DFT results

r²SCAN+rVV10//rev-vdW-DF2 gives NO on Ru(0001) precovered with C7H11 (2,4-dimethylpentadienyl) at 1.3 per nm² (1.59 nm² cell, dmpd: 2,4-dimethylpentadienyl) (remark: the same calculation in rev-vdW-DF2 missed its lab check on clean surfaces) an E_ads (negative if bound) of -3.05 eV.

ωB97M-V//r²SCAN+rVV10 gives W(CO)₆ on hydroxylated wurtzite-phase ZnO(0001) carrying 5.6 μ-OH groups per nm² (coverage 0.92 per nm², intact) (remark: not checked against measurements; the slab has an unscreened polarization field; a bond of the surface opens) an adsorption energy E_ads (negative = exothermic) of -1.17 eV.

RPBE//rev-vdW-DF2 gives Ir(EtCp)(chd) adsorbed on Ir(111) precovered with 5.6 CO per nm² (1.61 nm² cell, chd: 1,3-cyclohexadiene) (remark: the same calculation in rev-vdW-DF2 missed its lab check on clean surfaces) an E_ads (negative if bound) of 0.87 eV and an E_ads − E_ads(clean surface), positive if weaker of 0.32 eV.

rev-vdW-DF2//r²SCAN+rVV10 gives Si(OEt)4 adsorbed on aminated monoclinic HfO2(001), with 3.8 bridging NH2 and 3.8 bridging OH per nm² (coverage 0.95 per nm², intact) (remark: not checked against measurements; the surface is metastable, as it has a lower form) an adsorption energy E_ads (negative = exothermic) of -1.06 eV.

rev-vdW-DF2 gives HCl adsorbed on Cl-precovered (9.0 nm⁻²) Si-terminated CoSi₂(111) (1.12 nm² cell) (remark: this method missed its lab check on clean surfaces; the surface itself rearranges; may include a further rebuilding of the surface) an E_ads (negative if bound) of -0.17 eV and an E_ads − E_ads(clean surface), positive if weaker of 0.05 eV.

RPBE//rev-vdW-DF2 predicts that SiHCl₃(ads) on Si-terminated t-WSi₂(112) (Cl precoverage = 8.0 nm⁻²) (1.24 nm² cell) (remark: the same calculation in rev-vdW-DF2 missed its lab check on clean surfaces; the surface itself rearranges; the layer rearranges into a lower form than its reference; may include a further rebuilding of the surface) has an E_ads (negative if bound) of 0.24 eV and an E_ads − E_ads(clean surface), positive if weaker of 0.02 eV.

rev-vdW-DF2 predicts that CoH(PF3)4 adsorbed on Co/Si-terminated CoSi(100) precovered with 6.4 Cl per nm² (1.56 nm² cell) (remark: this method missed its lab check on clean surfaces) has an E_ads (negative if bound) of -0.50 eV and an E_ads − E_ads(clean surface), positive if weaker of 0.21 eV.

r²SCAN+rVV10 gives HBr on the (101) surface of α-cristobalite SiO₂ carrying 4.9 Cl atoms per nm² (coverage 0.61 per nm², intact) (remark: not checked against measurements) an adsorption energy E_ads (negative = exothermic) of -0.18 eV.